Simulation summary

| compound | system | method | remark | result |
|---|---|---|---|---|
| free-standing (112) slab of tetragonal (P42/nmc) Hf₀.₅Zr₀.₅O₂ with 8 cation layers | indexed on a 3.6 × 3.6 × 5.2 Å cell, Hf and Zr in alternate planes, at -3% biaxial strain, bare | r2SCAN+rVV10 | not checked against measurements; the film left that phase as it relaxed, and what it became depends on the search; the k-mesh can miss a band edge | E_vac − E_VBM averaged over both surfaces 6.14 eV; E_vac − E_CBM averaged over both faces 2.73 eV; calculated bandgap energy (counting any surface states) 3.42 eV |
| a free-standing (011) film of 8 cation layers cut from monoclinic (P21/c) HfO2 | with 1 × (O replaced by 2 Cl) on each face per 37 Å² cell | r2SCAN+rVV10 | not checked against measurements; the k-mesh can miss a band edge | E_vac − E_VBM averaged over both surfaces 8.60 eV; E_vac − E_CBM averaged over both faces 4.08 eV; calculated bandgap energy (counting any surface states) 4.51 eV |
| slab model of the monoclinic ZrO₂ (010) surface (P21/c, free-standing, 3 cation layers) | bare | HSE06 on r2SCAN+rVV10 geometries | this method missed its lab check; it may have no barrier to the lower form; only metastable; the k-mesh can miss a band edge | bulk-referenced ionization potential (average of the two surfaces) 8.92 eV |